Simulation summary

With scalar-relativistic PBE0, we obtain for the Ge–Au pair (neutral atoms, isolated) (lowest-energy state found, with respect to the isolated atoms) (remark: not checked against measurements) an interaction energy ΔE_int at 0.8 Å of 527.2 eV, an interaction energy ΔE_int at 0.9 Å of 325.6 eV, an interaction energy ΔE_int at 1 Å of 204.5 eV, an interaction energy ΔE_int at 1.1 Å of 127.8 eV, an interaction energy ΔE_int at 1.2 Å of 79.63 eV and an interaction energy ΔE_int at 1.3 Å of 49.13 eV.
Calculations on an isolated pair of neutral P and Cr atoms (lowest electronic state found, relative to the separate atoms) with scalar-relativistic MP2 (remark: not checked against measurements) yield an interaction energy ΔE_int at 1.2 Å of 24.79 eV, an interaction energy ΔE_int at 1.3 Å of 15.85 eV, an interaction energy ΔE_int at 1.4 Å of 9.523 eV, an interaction energy ΔE_int at 1.5 Å of 4.854 eV, an interaction energy ΔE_int at 1.6 Å of 3.163 eV and an interaction energy ΔE_int at 1.8 Å of -0.048 eV.
Calculations on the He–Cr pair (neutral atoms, isolated) (lowest-energy state found, with respect to the isolated atoms) with scalar-relativistic CCSD(T) (remark: not checked against measurements) yield an interaction energy ΔE_int at 0.7 Å of 47.27 eV, an interaction energy ΔE_int at 0.8 Å of 30.46 eV, an interaction energy ΔE_int at 0.9 Å of 19.53 eV, an interaction energy ΔE_int at 1 Å of 12.47 eV, an interaction energy ΔE_int at 1.1 Å of 7.978 eV and an interaction energy ΔE_int at 1.2 Å of 5.177 eV.
With scalar-relativistic MP2, we obtain for the Ca–Mn pair (neutral atoms, isolated) (lowest-energy state found, with respect to the isolated atoms) (remark: not checked against measurements) an interaction energy ΔE_int at 0.6 Å of 534.1 eV, an interaction energy ΔE_int at 0.7 Å of 289.3 eV, an interaction energy ΔE_int at 0.8 Å of 166.5 eV, an interaction energy ΔE_int at 0.9 Å of 102.5 eV, an interaction energy ΔE_int at 1 Å of 64.37 eV and an interaction energy ΔE_int at 1.1 Å of 39.94 eV.